Calculated properties

With r2SCAN, we obtain for HfN$_{4}$RbTi$_{2}$ [P2$_{1}$/m, no. 11] a calculated VBM–CBM gap of 0.00 eV.
Calculations on Sr2FeTiO6 [P4/mmm] with r²SCANh yield a calculated VBM–CBM gap of 0.00 eV.